Calculated properties

When the point defect Sn(As) in ordered AlSb₀.₅As₀.₅ (space group P4̄m2) (ordered alloy) is calculated with DD-RSH-CAM (remark: spin-orbit coupling matters here, and is left out; this method missed its lab check), the acceptor ionization energy (-/0) is 0.39 eV and the transition level ε(-/0) measured down from the CBM is 1.03 eV.
We ran r²SCAN ΔSCF on r²SCAN+rVV10 geometries on a surface O atom (bonded to 2 Al, and to Zn of the adsorbate; level with the adsorbate-free surface's top heavy atom; one of 2 alike) beside the adsorbed product of the step O-H* + O-ZnEt* → (O)2Zn* + C2H6 (earlier: ZnEt2 binds at O-H and loses Et as C2H6) on hydroxylated α-Al₂O₃(0001) slab carrying 15.3 bridging OH groups per square nanometer of surface (coverage 0.73 × 10¹⁴ cm⁻²) (remark: its lab check passed, but had no case like this; the product may have lower forms) and found that its O 1s binding energy (referenced to the vacuum level of the adsorbate-free surface, calibrated to one measured line) is 533.74 eV, its XPS chemical shift of O 1s from the substrate component is -0.50 eV, its O 1s core-level shift excluding final-state screening, relative to the same line of the substrate is -0.66 eV and its relaxation contribution to the O 1s chemical shift with respect to the substrate peak is 0.16 eV.
We ran rev-vdW-DF2 on SiH₃N(CH₃)₂ on nickel-terminated δ-Ni₂Si(100) (axes b < a < c) with a pre-existing CH₂CHCH₂ coverage of 2.9 per nm² (supercell area of 1.05 nm²) (remark: this method missed its lab check on clean surfaces; the layer rearranges into a higher form than its reference, and a lower one may exist; it may split as it lands) and found that its surface binding energy of the adsorbate, Eb (negative if bound) is -1.35 eV.
When Ir(EtCp)(chd) adsorbed on Ir(100) (chd: 1,3-cyclohexadiene) is calculated with detailed balance with unit sticking on r²SCAN+rVV10//rev-vdW-DF2 (remark: the same calculation in rev-vdW-DF2 missed its lab check on binding energies; an adsorbed state has a lower form, perhaps behind a barrier), the desorption rate constant at 200 °C, log10(k/s⁻¹) is -2.9, the desorption rate constant at 300 °C, log10(k/s⁻¹) is 0.7 and the desorption rate constant at 400 °C, log10(k/s⁻¹) is 3.2.
When Zr on Ga's site in zinc-blende GaP (space group F-43m) (charge -1, spin 1, about Td symmetry, nucleus: P with 4 Ga at 2.35 to 2.36 Å, 9.74 Å from the atom with the most spin, mean of 12 alike) is calculated with HSE06, the integrated spin magnetization in the atom's Voronoi volume is 0.002 electrons.
When a Ga atom (bonded to 4 O; 3.41 Å from the defect) at interstitial H (charge -1; as a hydroxyl; nearest metals Zn at 2.5 Å, Zn at 2.6 Å, In at 2.7 Å, In at 2.8 Å and In at 3.1 Å) in a-InGaZnO (In:Ga:Zn = 1:3:6) is calculated with HSE06 on r²SCAN geometries (remark: such values missed their lab check; a learned potential made the glass; metals trap two of the electrons, and in HSE06 such forms are almost never as stable as charge +1), the ⁷¹Ga C_Q is -23.1 MHz.
We ran r²SCAN+rVV10 on the band of the N-H stretch of hydrogen-bonded NH2 bonded to Si (the lower in wavenumber of 2 such; one mode per cell) at the reacting site after the step N-HfCl(NH2)2* + NH3 → N-Hf(NH2)3* + HCl (earlier: HfCl4 binds at N-H and loses Cl as HCl, then NH3 replaces the grafted group's Cl with NH2, releasing HCl (twice)) on β-Si₃N₄(0001) with 6.0 NH₂/nm² and 6.0 NH/nm² (1.5 nm² surface cell) (remark: such values missed their lab check in r2SCAN+rVV10; the product may have lower forms; rough for a hydrogen-bonded group) and found that its Morse estimate of the anharmonic vibrational wave number is 3017 cm⁻¹.
We ran r²SCAN+rVV10 on the reaction O-H* + SiH2Me2 → O-SiHMe2* + H2 (first ligand exchange) on α-cristobalite SiO₂(101) slab with 4.9 single Si–OH groups per square nanometer of surface (cell area 1.63 nm²) and found that its H–H separation in the transition state (bond formed in the reaction) is 0.90 Å, its TS bond length of the new Si-O bond is 2.14 Å, its saddle-point distance R(O···H) of the bond broken in the reaction is 1.37 Å, its saddle-point distance R(Si···H) of the bond broken in the reaction is 1.71 Å and its lower bound on the imaginary frequency of the transition state is 915 cm⁻¹.
When an O atom (bonded to 2 In and 1 Ga; 3.21 Å from the defect) at an O vacancy (charge 0; the missing O was bonded to 2 In, 1 Ga and 1 Zn; nearest metals In at 1.7 Å, In at 1.9 Å, Zn at 2.6 Å, Ga at 3.2 Å and Ga at 3.3 Å) in a-InGaZnO (In:Ga:Zn = 5:1:3) is calculated with HSE06 on r²SCAN geometries (remark: such values missed their lab check; a learned potential made the glass), the ¹⁷O C_Q is -3.47 MHz.
When the point defect Se(O) in ordered Hf₀.₅Zr₀.₅O₂ (space group Cmmm) (site 4j, CN = 2 Hf + 1 Zr, ⟨d⟩ = 2.10 Å, each μ taken from the pure element) is calculated with rev-vdW-DF2 with HSE06 band edges (remark: not checked against measurements), the E_form (EF at midgap) is 5.98 eV and the most stable charge state with the Fermi level at midgap is 0.00 e.
We ran rev-vdW-DF2 on an adjacent Nb-on-Mo and Cl-on-S substitution pair in suspended monolayer 2H-MoS₂ and found that its stable charge state at midgap Fermi level is 0.00 e.
When the (Hᵢ–Ga(Si)) defect complex in 4H-SiC (space group P6₃mc) (4H polytype, charge -1, spin 1/2, on the quasi-cubic site of Si, about Cs symmetry, nucleus: C with 3 Si at 1.85 to 1.87 Å, 1 Ga at 2.01 Å and 1 H at 2.07 Å, 2.07 Å from the atom with the most spin, mean of 2 alike) is calculated with r²SCAN on HSE06 geometries (remark: this charge is never the stable one; in a test radical the isotropic part was over 25% off the all-electron value), the carbon-13 contact hyperfine coupling is 32.8 MHz and the ¹³C anisotropic hyperfine parameter b (A∥ = a + 2b) is 5.02 MHz.